First-principles data

Task: estimate the GGA-PBEsol result for platinum at the Σ13 (431)[-111] symmetric tilt boundary of body-centered cubic Mo (one segregated atom for every 1.01 nm² of boundary) (remark: only its sign in r2SCAN was checked against measurements).
Answer: Rice-Wang change in the work of separation per solute atom (negative if embrittling) (solute at its most stable site on either fracture surface) -0.53 eV

Q: What does r²SCAN give for Ni-for-Ir substitution at the Σ5 (310)[001] symmetric tilt grain boundary in IrAl of CsCl type (one segregated atom for every 0.85 nm² of boundary) (remark: not checked against measurements)?
A: The Rice-Wang change in the work of separation per solute atom (negative if embrittling) (solute at its most stable site on either fracture surface) is -0.05 eV, the change in the work of separation per area (solute at its most stable site on either fracture surface) is -0.01 J/m² and the free-surface segregation energy from a substitutional site in bulk IrAl (negative if bound) (solute at its most stable site on either fracture surface) is -0.29 eV.

Q: What does r²SCAN give for Si at the fcc Cu Σ13 (431)[-111] symmetric tilt boundary (one segregated atom for every 0.98 nm² of boundary) (remark: only its sign was checked against measurements)?
A: The Rice-Wang change in the work of separation per solute atom (negative if embrittling) (solute left where the cleavage finds it) is -0.11 eV and the change in the work of separation per area (solute left where the cleavage finds it) is -0.02 J/m².

Q: What does r²SCAN give for Mn-for-Si substitutional defect at the coincidence heterointerface between C54 TiSi<sub>2</sub>(001) and Ru(0001) (one solute per 0.79 nm² of interface, 1:3 commensurate surface cells, twist angle 29.9°, in-plane strains of 2% and 1.4% in Ru, axes chosen so that a < b < c) (remark: this method missed its lab check; an idealized interface, with no sites tried inside the Ru; the conductor would break within itself first)?
A: The Rice-Wang change in the work of separation per solute atom (negative if embrittling) (solute on the TiSi2 fracture surface) is -0.92 eV and the change in the work of separation per area (solute on the TiSi2 fracture surface) is -0.19 J/m².

Task: estimate the r²SCAN result for interstitial C at the coincidence interface of Al-terminated θ-CuAl2(001) with TiN(001) (one solute atom per 0.72 nm², with TiN strained 0.3% and 0.3% to fit a 1:4 surface-cell match at 0° rotation) (remark: this method missed its lab check; an idealized interface, with no sites tried inside the TiN).
Answer: Rice-Wang change in the work of separation per solute atom (negative if embrittling) (solute on the CuAl2 fracture surface) 0.07 eV and change in the work of separation per area (solute on the CuAl2 fracture surface) 0.02 J/m²

Q: What does GGA-PBEsol give for interfacial W in coherently matched Rh(111)/Ru(0001) (areal solute density 1/0.75 nm⁻², commensurate 1:1 surface cells, θ = 0°, ε(Ru) = -0.6%, -0.6%) (remark: the same calculation in r2SCAN missed its lab check; an idealized interface, with no sites tried inside the Ru; the conductor would break within itself first)?
A: The Rice-Wang change in the work of separation per solute atom (negative if embrittling) (solute on the Rh fracture surface) is -0.50 eV.

Q: What does r²SCAN give for Co at the Mo/TaN coincidence phase boundary, (110) plane of Mo against the N-terminated (0001) plane of WC-type TaN (one solute atom per 1.05 nm², with TaN strained 1.4% and -0.7% to fit a 15:14 surface-cell match at 0.4° rotation) (remark: this method missed its lab check; an idealized interface, with no sites tried inside the TaN; the fracture surfaces are metastable)?
A: The Rice-Wang change in the work of separation per solute atom (negative if embrittling) (solute on the Mo fracture surface) is -0.60 eV and the change in the work of separation per area (solute on the Mo fracture surface) is -0.09 J/m².

Q: What does r²SCAN give for Mo on W sites at the (211) twin boundary in C11b WSi<sub>2</sub> (one segregated atom for every 0.85 nm² of boundary) (remark: not checked against measurements)?
A: The Rice-Wang change in the work of separation per solute atom (negative if embrittling) (solute at its most stable site on either fracture surface) is -0.13 eV, the change in the work of separation per area (solute at its most stable site on either fracture surface) is -0.02 J/m² and the free-surface segregation energy from a substitutional site in bulk WSi2 (negative if bound) (solute at its most stable site on either fracture surface) is -0.16 eV.

Q: What does GGA-PBEsol give for substitutional Ti on the Si site at the CoSi<sub>2</sub>(111)/3C-SiC(111) coincidence interface (both sides Si-terminated) (one solute atom per 1.10 nm², with SiC strained 1.5% and 1.5% to fit a 9:13 surface-cell match at 13.9° rotation) (remark: the same calculation in r2SCAN missed its lab check; an idealized interface, with no sites tried inside the SiC)?
A: The Rice-Wang change in the work of separation per solute atom (negative if embrittling) (solute on the CoSi2 fracture surface) is 0.20 eV.

Task: estimate the GGA-PBEsol result for W_Al at the CSL interface between Al<sub>3</sub>Sc(111) and wurtzite AlN(000-1) with N termination of the AlN (one solute atom per 1.16 nm², with AlN strained 3.2% and 3.2% to fit a 4:13 surface-cell match at 13.9° rotation) (remark: the same calculation in r2SCAN missed its lab check; an idealized interface, with no sites tried inside the AlN; the conductor would break within itself first; the fracture surfaces are metastable).
Answer: Rice-Wang change in the work of separation per solute atom (negative if embrittling) (solute on the Al3Sc fracture surface) 0.78 eV

Q: What does GGA-PBEsol give for Mn substituting for Si at the coincidence interface of tetragonal WSi2(110) with Ti-terminated TiN(111) (one solute atom per 0.71 nm², matched at 4:9 surface cells, rotated by 0.2°, TiN strained by 1.2% and 0.4%) (remark: the same calculation in r2SCAN missed its lab check; an idealized interface, with no sites tried inside the TiN; the conductor would break within itself first)?
A: The Rice-Wang change in the work of separation per solute atom (negative if embrittling) (solute on the TiN fracture surface) is 1.66 eV.

Q: What does r²SCAN give for Ge at the fcc Rh Σ5 (210)[001] symmetric tilt GB (one segregated atom for every 0.81 nm² of boundary) (remark: only its sign was checked against measurements; the host has moments that may be an artifact)?
A: The Rice-Wang change in the work of separation per solute atom (negative if embrittling) (solute at its most stable site on either fracture surface) is -0.80 eV and the change in the work of separation per area (solute at its most stable site on either fracture surface) is -0.16 J/m².

Task: estimate the GGA-PBEsol result for the Ni_Si substitutional defect at the (131) twin boundary in C54-type TiSi<sub>2</sub> (one solute per 0.73 nm² of boundary, lattice parameters ordered a < b < c) (remark: not checked against measurements).
Answer: Rice-Wang change in the work of separation per solute atom (negative if embrittling) (solute left where the cleavage finds it) 0.70 eV

Q: What does RPBE give for interstitial B at the coincidence interface of Si-terminated CoSi2(111) with Ru(0001) (one solute atom per 0.86 nm², matched at 7:13 surface cells, rotated by 5.2°, Ru strained by 2% and 2%) (remark: the same calculation in r2SCAN missed its lab check; an idealized interface, with no sites tried inside the Ru; it's nearly two separate defects in one place; on the faces it's nearly two separate defects; the conductor would break within itself first)?
A: The Rice-Wang change in the work of separation per solute atom (negative if embrittling) (solute on the CoSi2 fracture surface) is 0.64 eV.

Q: What does RPBE give for Pb segregant at the coincidence interface between Cu(111) and β-Si<sub>3</sub>N<sub>4</sub>(0001) (one solute atom per 0.50 nm², with Si<sub>3</sub>N<sub>4</sub> strained -0.3% and -0.3% to fit a 9:1 surface-cell match at 0° rotation) (remark: the same calculation in r2SCAN missed its lab check; an idealized interface, with no sites tried inside the Si3N4; the conductor would break within itself first; the fracture surfaces are metastable; includes a transfer of charge that parted faces wouldn't have)?
A: The Rice-Wang change in the work of separation per solute atom (negative if embrittling) (solute on the Si3N4 fracture surface) is -1.38 eV.

Task: estimate the GGA-PBEsol result for Mo substituting for Al at the coincidence interface of RuAl(110) with O-terminated α-quartz SiO2(0001) (one solute atom per 1.26 nm², matched at 10:6 surface cells, rotated by 0°, SiO2 strained by 1.1% and -1%) (remark: the same calculation in r2SCAN missed its lab check; an idealized interface, with no sites tried inside the SiO2; the partner has distorted; the interface was relaxed in a higher electronic state; the conductor would break within itself first; the fracture surfaces are metastable; the bare oxygen-rich face may have a lower form).
Answer: Rice-Wang change in the work of separation per solute atom (negative if embrittling) (solute on the RuAl fracture surface) 0.04 eV